crystal  space group  system  theory  remark  result
CuAu2Ag6Sn3  C2/m  -  SOGGA  -  density of states N(E) averaged over approximately E<sub>F</sub> ± 0.4 eV 0.303 states/eV per atom
hexagonal Zr<sub>2</sub>N<sub>2</sub>Se  No. 194  biaxially strained by +1% in the (0001) plane  HSE06  without LO-TO splitting  top zone-centre optical mode 676 cm^-1
tetragonal Zr<sub>2</sub>HfYN  No. 123  -  r2SCAN  -  theoretical density 7.770 g/cm³; average distance from each atom to its closest neighbor 2.482 Å; unit-cell parameter a 4.721 Å; lattice constant c 4.449 Å; mean Y-site bond distance (CN = 12) 3.275 Å
rhombohedral ordered CdSe<sub>0.8</sub>Te<sub>0.2</sub>  No. 166  -  PBEsol  -  density of states N(E) averaged over approximately E<sub>F</sub> ± 0.2 eV 0.207 states/eV per atom
Nb7Au  P4/mmm  at 8 GPa  GFN1-xTB (tight binding)  without LO-TO splitting  top zone-centre optical mode 248 cm^-1
tetragonal ZnRb<sub>2</sub>SiTe<sub>4</sub>  No. 121  -  PBEsol  -  E<sub>form</sub> -0.58 eV/atom
PdAgC2  P63/mmc  -  HSE06  -  density of states N(E) averaged over approximately E<sub>F</sub> ± 0.2 eV 0.338 states/eV per atom; modulus of rigidity (Hill average) 40.02 GPa; modulus of elasticity (Hill average) 110.9 GPa; elastic constant C<sub>11</sub> 190.1 GPa; elastic constant C<sub>12</sub> 135.1 GPa; elastic constant C<sub>13</sub> 108.1 GPa
orthorhombic W<sub>2</sub>VCN<sub>2</sub>  No. 38  with the lattice vectors of NbW<sub>2</sub>CN<sub>2</sub>  HSE06  -  density of states N(E) averaged over approximately E<sub>F</sub> ± 0.2 eV 0.336 states/eV per atom